DFT results

Compound & Symmetry & Theory & Result \\
\hline
cubic Fr2 I6 Sb1 Tl1 & Fm-3m, cubic & r2SCAN with spin–orbit coupling & valence-band spin splitting 0.00 meV; coefficient α of the SOC-induced valence-band spin splitting 0.00 eV Å; spin-orbit split-off energy of the conduction band 0.80 eV; spin splitting of the conduction band 0.00 meV; spin-splitting parameter α of the conduction band 0.00 eV Å \\
monoclinic sodium hafnium arsenide (Na5HfAs3) & P21/c, monoclinic & r2SCAN with spin–orbit coupling & valence-band spin splitting 0.00 meV; coefficient α of the SOC-induced valence-band spin splitting 0.00 eV Å; spin splitting of the conduction band 0.00 meV; spin-splitting parameter α of the conduction band 0.00 eV Å \\
β-ZnB4O7 & - & r2SCAN with spin–orbit coupling & valence-band spin splitting 0.00 meV; coefficient α of the SOC-induced valence-band spin splitting 0.00 eV Å; spin splitting of the conduction band 0.00 meV; spin-splitting parameter α of the conduction band 0.00 eV Å \\
monoclinic C8H8OS & P21/c, monoclinic & r2SCAN with spin–orbit coupling & valence-band spin splitting 0.00 meV; coefficient α of the SOC-induced valence-band spin splitting 0.00 eV Å; spin splitting of the conduction band 0.00 meV; spin-splitting parameter α of the conduction band 0.00 eV Å \\
rhombohedral sodium silver actinium chloride (NaAg2AcCl6) & R3, rhombohedral & r2SCAN with spin–orbit coupling & valence-band spin splitting 1 meV; coefficient α of the SOC-induced valence-band spin splitting 0.05 eV Å; spin splitting of the conduction band 0.00 meV \\
orthorhombic barium gallium oxide (BaGa2O4) & Ama2, orthorhombic & r2SCAN with spin–orbit coupling & valence-band spin splitting 0.00 meV; spin splitting of the conduction band 0.00 meV \\
triclinic C14H18N4O12Zn & P-1, triclinic & r2SCAN with spin–orbit coupling & valence-band spin splitting 0.00 meV; coefficient α of the SOC-induced valence-band spin splitting 0.00 eV Å; spin splitting of the conduction band 0.00 meV; spin-splitting parameter α of the conduction band 0.00 eV Å \\
monoclinic barium chromium nitride (Ba5CrN5) & C2/m, monoclinic & r2SCAN with spin–orbit coupling & valence-band spin splitting 0.00 meV; coefficient α of the SOC-induced valence-band spin splitting 0.00 eV Å; spin splitting of the conduction band 0.00 meV; spin-splitting parameter α of the conduction band 0.00 eV Å \\
orthorhombic radium vanadium nitride (RaVN2) & Cmce, orthorhombic & r2SCAN with spin–orbit coupling & valence-band spin splitting 0.00 meV; coefficient α of the SOC-induced valence-band spin splitting 0.00 eV Å; spin splitting of the conduction band 0.00 meV; spin-splitting parameter α of the conduction band 0.00 eV Å \\
tetragonal rubidium bismuth fluoride (RbBiF6) & P42/mcm, tetragonal & r2SCAN with spin–orbit coupling & valence-band spin splitting 0.00 meV; coefficient α of the SOC-induced valence-band spin splitting 0.00 eV Å; spin splitting of the conduction band 0.00 meV; spin-splitting parameter α of the conduction band 0.00 eV Å \\
monoclinic C10H6N2O4S2 & P21/c, monoclinic & r2SCAN with spin–orbit coupling & valence-band spin splitting 0.00 meV; coefficient α of the SOC-induced valence-band spin splitting 0.00 eV Å; spin splitting of the conduction band 0.00 meV; spin-splitting parameter α of the conduction band 0.00 eV Å \\
BaSr2In2As4 & C2/m & r2SCAN with spin–orbit coupling & valence-band spin splitting 0.00 meV; coefficient α of the SOC-induced valence-band spin splitting 0.00 eV Å; spin splitting of the conduction band 0.00 meV; spin-splitting parameter α of the conduction band 0.00 eV Å \\
Si(NH3)2F4·2NH3 & Cmce & r2SCAN with spin–orbit coupling & valence-band spin splitting 0.00 meV; coefficient α of the SOC-induced valence-band spin splitting 0.00 eV Å; spin splitting of the conduction band 0.00 meV; spin-splitting parameter α of the conduction band 0.00 eV Å \\
monoclinic C8H5LiO4 & P21/c, monoclinic & r2SCAN with spin–orbit coupling & valence-band spin splitting 0.00 meV; coefficient α of the SOC-induced valence-band spin splitting 0.00 eV Å; spin splitting of the conduction band 0.00 meV; spin-splitting parameter α of the conduction band 0.00 eV Å \\
monoclinic C7H5ClN2O & P21/c, monoclinic & r2SCAN with spin–orbit coupling & valence-band spin splitting 0.00 meV; coefficient α of the SOC-induced valence-band spin splitting 0.00 eV Å; spin splitting of the conduction band 0.00 meV; spin-splitting parameter α of the conduction band 0.00 eV Å \\
rhombohedral francium mercury antimonide (Fr4HgSb2) & R-3m, rhombohedral & r2SCAN with spin–orbit coupling & valence-band spin splitting 0.00 meV; coefficient α of the SOC-induced valence-band spin splitting 0.00 eV Å; spin splitting of the conduction band 0.00 meV; spin-splitting parameter α of the conduction band 0.00 eV Å \\